Computed values

bare rutile TiO2(110), F atom (bonded to 3 Ti of the surface) of reacted MoF6 (split into F4MoO (with O from the slab, on O and Ti) and 2 × F (on Ti)), coverage 0.87 per nm² by r²SCAN+rVV10 (remark: other products may be lower) → distance from F to the nearest surface Ti atom 2.06 Å, longest adsorbate–surface F–Ti bond 2.13 Å, z − z(top heavy atom of the adsorbate-free surface) -1.3 Å